Simulation summary

Task: estimate the r2SCAN+U result for Tl4U3PuO12 in C2/m.
Answer: ΔHf -2.66 eV atom⁻¹

Task: estimate the DFT-r2SCAN result for Na6CuF8 in I4/mmm, #139.
Answer: DOS effective mass md* of the conduction band 10 m₀, conduction band effective density of states Nc at 300 K 8.2e+20 cm^-3, energy separation to the next conduction band of the same spin 3.08 eV, ΔE from CBM to opposite-spin CBM 2.95 eV, mh 30 m₀ and density of states effective mass of holes 12 m₀